Q: What does DFT (PBE) give for anatase-type ZrO₂?
A: The theoretical energy gap is 4.01 eV.
Measurements on ZrO2 (phase not stated) find a band gap of 5.7 eV (approximate).

Task: estimate the RPBE result for Lu₂ScInN₄ (I-4m2).
Answer: theoretical energy gap 0.77 eV